Calculations on K₄CuAgSbBi (Cm) (+0.5% uniaxial strain parallel to [001]) with PBEsol yield a directionally averaged hole effective mass (harmonic mean) of 1.298 m_0, a strain energy per atom of 0.027 meV atom⁻¹ and an axial stress under uniaxial loading (tensile positive) of 0.091 GPa.
Calculations on brownmillerite-type Sr₂In₂O₅ (biaxially strained by -1.6% in the (100) plane) with r2SCAN (remark: doubtful) yield a directionally averaged hole effective mass (harmonic mean) of 0.713 m_0.
Calculations on Pb₂ZrSnO₆ (Pmm2) (biaxially strained by +2% in the (001) plane) with HSE06 (remark: doubtful) yield a directionally averaged hole effective mass (harmonic mean) of 1.074 m_0.
Calculations on Mg₂SeS (P4̄m2) with mBEEF (remark: doubtful) yield a directionally averaged hole effective mass (harmonic mean) of 0.742 m_0.
Calculations on Sc₂In₂AlN₅ (R3m) (under 20 GPa pressure) with SCAN yield a directionally averaged hole effective mass (harmonic mean) of 0.552 m_0.
Calculations on CaGeSe2O8 (R-3m) with SCAN yield a directionally averaged hole effective mass (harmonic mean) of 1.461 m_0.
Calculations on SiF₄ (C2/c) with r2SCAN (remark: doubtful) yield a directionally averaged hole effective mass (harmonic mean) of 7.334 m_0.
Calculations on Al₆Te₂Se₃S (P3m1) (biaxially strained by +1% in the (0001) plane) with rev-vdW-DF2 yield a directionally averaged hole effective mass (harmonic mean) of 0.378 m_0, a strain energy per atom of 1.556 meV atom⁻¹ and a half-trace of the in-plane stress tensor (compression negative) of 0.978 GPa.
With PBEsol, we obtain for Cs₂Li₄WO₆ (P3̄m1) a directionally averaged hole effective mass (harmonic mean) of 1.952 m_0.
With LDA, we obtain for LiCd₂GaSe₄ (I4̄) a directionally averaged hole effective mass (harmonic mean) of 0.332 m_0, a Voigt–Reuss–Hill shear modulus of 16.73 GPa, a VRH-averaged elastic modulus E of 45.16 GPa, a single-crystal elastic constant C11 of 65.34 GPa and a single-crystal elastic constant C12 of 45.09 GPa.
Calculations on MgZrN₂ (I4₁/amd) with WC yield a directionally averaged hole effective mass (harmonic mean) of 0.432 m_0.
Calculations on W₄S₃Se₅ (Pm) with r²SCAN+D3(BJ) yield a directionally averaged hole effective mass (harmonic mean) of 0.746 m_0.
Calculations on Ga₂Al₃N₅ (Imm2) (+4.5% shear deformation between [001] and [100]) with r2SCAN yield a directionally averaged hole effective mass (harmonic mean) of 0.627 m_0, a strain energy per atom of 12.33 meV atom⁻¹ and a shear stress of 8.095 GPa.
With LDA, we obtain for InAlS₂Se (Cmc2₁) (biaxially strained by +3% in the (010) plane) a directionally averaged hole effective mass (harmonic mean) of 0.849 m_0.
Calculations on Rb₂MgCdF₆ (Fm3̄m) with PBEsol (remark: doubtful: two programs disagree under PBEsol) yield a directionally averaged hole effective mass (harmonic mean) of 6.741 m_0.
Calculations on Hf₃ZrS₆Se₂ (C2/m) with TM yield a directionally averaged hole effective mass (harmonic mean) of 0.325 m_0.